When the reaction Hf(NEtMe)4 → Hf(NEtMe)3* + NEtMe* (Hf(NEtMe)4 = tetrakis(ethylmethylamido)hafnium) on amorphous HfO2 with 6.7 OH/nm² (cell footprint 1.19 nm², gas pressure set to 10 Pa) is calculated with transition-state theory on rev-vdW-DF2//r2SCAN+rVV10 (remark: this method missed its lab check on sticking probabilities; crowded by its periodic images; includes a rearrangement of the surface; one patch of a glass that a learned potential made; with estimated vibrations), the log10 of the rate constant of the reaction from the adsorbed state in s⁻¹ (250 °C) is -1.2.